Na3Mg2NbO6 in C2/m by r²SCAN => calculated min. direct gap 4.27 eV
Bi2Sb4O13 in C2/c by HSE => calculated min. direct gap 1.85 eV, calculated band gap including spin-orbit coupling 1.90 eV
CsSc3S5 in P21/m by r²SCAN+rVV10 => calculated min. direct gap 1.69 eV
As2S3 in R-3m by vdW-DF-cx => calculated min. direct gap 0.73 eV [observed: As2S3 (phase not stated): smallest direct gap = 2.9 eV (single crystal, optical absorption and reflectivity)]
TlCrGeSeS3 in P21/m by HSE => calculated min. direct gap 0.98 eV
RaTiN2 in Cmce by HSE => calculated min. direct gap 2.55 eV, calculated band gap including spin-orbit coupling 2.55 eV
Ag3VO4 in I-42m by HSE => calculated min. direct gap 2.36 eV
Li10Ca2O7 in P-3m1 by r²SCAN => calculated min. direct gap 5.19 eV